formula & space group & method & net spin moment [Bohr magnetons per atom] \\
\hline
TiCoGe & P-62m & PBEsol & 0.0 \\